First-principles data

Compound, Space group, System, Functional, Remark, Result
Ta3WMo8, P1, "V substituting for Mo (site 1 of 8), 1 in 16", r2SCAN, -, average DOS within approximately ±0.4 eV of the Fermi level 0.474 states/eV per atom
K2Pb2Ge2O7, P-3, -, MACE-MPA-0 (machine-learned potential), -, volume 18.9 Å³ per atom
Cu₆Pd, R3̄m, "Ag_{Cu} center (site 3 of 3), 1-in-24 replacement", r2SCAN, -, average DOS within approximately ±0.4 eV of the Fermi level 0.287 states/eV per atom
Sc₆PTe₃Se₂, C2/m, "Y_{Sc} center (site 2 of 2), 1-in-18 replacement", r2SCAN+SOC, -, average DOS within approximately ±0.4 eV of the Fermi level 0.452 states/eV per atom
CuPtNi₇, Fmm2, -, EAM (force field), -, volume 11.1 Å³ per atom
monoclinic Pt₃Si, -, "Mn_{Si} center, 1-in-8 replacement", r2SCAN, -, average DOS within approximately ±0.4 eV of the Fermi level 0.399 states/eV per atom; spin polarisation near the Fermi level 1.96 %; M_tot per cell 4.942 μ_B; largest on-site spin moment 4.151 μ_B
CoAl₁₃Nb₁₂, Cm, closely spaced impurity pair, PBEsol, doubtful, energy of the pair relative to the two isolated defects 0.897 eV
SrInGeH, P3m1, -, PBEsol, -, B_0 46 GPa
Sb₂Se₃ (010) surface, P2₁/m, 6.0 Å thick film, r2SCAN, -, surface formation energy 0.32 J/m²
Ti4GeSi, P4/mcc, "(101) surface, 3.9 Å film", HSE06, -, average DOS within approximately ±0.2 eV of the Fermi level 0.589 states/eV per atom
LaCaSe₂, P4/mmm, -, PBEsol, -, elastic stiffness c33 155.2 GPa; elastic stiffness c44 22.34 GPa; ν_H 0.268
Y7Au2Te2, Imm2, "Al substituting for Au, 1 in 6", BLYP, doubtful: it includes the strain energy of another functional's geometry, substitution energy 1.06 eV
Ba2YB2O6Cl, P21/m, "neutral Ba vacancy (15-fold site), 48-atom cell", PBEsol, -, M_tot per cell 0.005 μ_B; largest on-site spin moment 0.213 μ_B
Ba3SnO, Imma, "neutral Ba vacancy (12-fold site), 30-atom cell, from the pure elements", r2SCAN, -, energy of formation 1.90 eV
RhCo₃Y₂, R3̄m, -, PBEsol, not the ground state, average DOS within approximately ±0.4 eV of the Fermi level 1.136 states/eV per atom; spin polarisation near the Fermi level -33.92 %; shear modulus (VRH average) 45.58 GPa; Hill Young's modulus E_H 120.8 GPa; elastic stiffness c11 197.1 GPa; elastic stiffness c12 108.4 GPa
BiIn₅Ag₂Ni₂, P3m1, "Ga_{In} center (6-fold site), 1-in-15 replacement", r2SCAN, -, substitution energy -0.10 eV